LAK run on Li2CdGeO4 (Pmn21) finished: median energy of the optical transitions = 10.30 eV
HSE06 run on tetragonal Ca₂Ni₄InSb₃ (P-4m2, #115) finished: density of states within about 0.4 eV of the Fermi level = 0.390 states/eV per atom
r²SCAN run on rhombohedral aluminum telluride (Al₂Te₃) (R-3, #148) finished: bulk modulus = 43 GPa
r2SCAN+SOC run on orthorhombic W₂B₃ (Imm2, #44), (100)-oriented surface, 9.1 Å thick film (remark: doubtful: it includes the strain energy of another functional's geometry) finished: surface energy = 3.43 J/m2
MACE-MPA-0 (machine-learned potential) run on rhombohedral TiAu₃Zn₃ (R-3, #148) finished: volume = 17.4 Å³/atom
HSE12s run on tetragonal Sr₂Au₇Zn (P-4m2, #115), neutral gold-site vacancy (VAu) (site 2 of 5), supercell of 30 atoms finished: density of states within about 0.4 eV of the Fermi level = 0.324 states/eV per atom
r2SCAN+SOC run on monoclinic Hf₂TiPd₄As₄ (Pm, #6), arsenic-site tellurium (TeAs) (next to 2 Hf, 4 Pd and 1 Ti), 1 in every 16 substituted (remark: doubtful: it includes the strain energy of another functional's geometry) finished: substitution energy = 0.46 eV
revTPSS run on monoclinic HfGe₃O₈ (C2/m, #12), neutral hydrogen interstitial defect (Hᵢ), supercell size: 36 atoms, reference: pure elements (remark: doubtful: it includes the strain energy of another functional's geometry) finished: formation energy = 1.71 eV